{"compound": "bare monoclinic ZrO2(-111)", "system": "surface Zr atom (bonded to 7 O, and to O of the adsorbate; 1.4 Å below the adsorbate-free surface's top heavy atom) beside reacted SiMe3(OMe) (split into C3H9Si (on O) and CH3O (on Zr)), coverage 0.75 per nm²", "method": "HSE06 ΔSCF on r²SCAN+rVV10 geometries", "remark": "its lab check passed, but had no case like this; its calibration, in a metal, may not carry over; other products may be lower; less sure for a transition metal in a compound", "Zr 3d5/2 BE (vs. E_vac of the adsorbate-free surface, one-point calibration to experiment) [eV]": 186.45}